Computed values

r2SCAN gives Ga2Cu2TeSe3 (C2, no. 5) a ΔE_f of -0.51 eV/atom.
r2SCAN predicts that InYLi2SeS3 (Pm, no. 6) has a ΔE_f of -1.57 eV/atom.
r2SCAN predicts that InAg2Zr (P4mm, no. 99) has a ΔE_f of -0.12 eV/atom.
HSE06 gives Ti4La4SiGeO18 (Cm, no. 8) a ΔE_f of -3.25 eV/atom.
revTPSS predicts that ZnCu2Cl4 (P-42m, no. 111) has a ΔE_f of -0.60 eV/atom.
PET-MAD-S 1.6 (machine-learned potential) predicts that TlAsF6 (R-3) has a ΔE_f of -2.36 eV/atom.
HSE06 predicts that InGaAl2N3As (Pm) has a ΔE_f of -0.36 eV/atom.
PBEsol predicts that ZnCa3RbPAs2 (Pmm2, no. 25) has a ΔE_f of -0.72 eV/atom.
LDA predicts that InTlS (Cmcm, no. 63) (remark: doubtful: it includes the strain energy of another functional's geometry) has a ΔE_f of -0.33 eV/atom.
PET-OMAD-S (machine-learned potential) predicts that InPdTi6 (Pm-3, no. 200) has a ΔE_f of -0.26 eV/atom.
r²SCAN+rVV10 gives Nb2W2SSe7 (P3m1, no. 156) a ΔE_f of -0.83 eV/atom.
LDA predicts that Zn2ScSbO6 (R3, no. 146) has a ΔE_f of -2.16 eV/atom.
r²SCAN+SOC predicts that InPd5 (R32, no. 155) has a ΔE_f of -0.33 eV/atom.
LAK predicts that AgNb2 (I4/mmm, no. 139) has a ΔE_f of 0.19 eV/atom.
HSE06 gives WTiSSe3 (P3m1, no. 156) (remark: doubtful: it includes the strain energy of another functional's geometry) a ΔE_f of -0.80 eV/atom.
HSE06 predicts that Cu9Au2Ga (P-3m1, no. 164) has a ΔE_f of -0.08 eV/atom.